Simulation summary

trigonal SnSi₅ [No. 156], +3% equibiaxial strain in (0001) by hybrid DFT (HSE06) → V/N 23.3 Å³ per atom
monoclinic RbLiCdO₂ [No. 12], +3% equibiaxial strain in (001) by r²SCAN+D3(BJ)-ATM → one-third of the trace of the high-frequency dielectric tensor 3.565, n_avg (long-wavelength limit, mean over directions) 1.888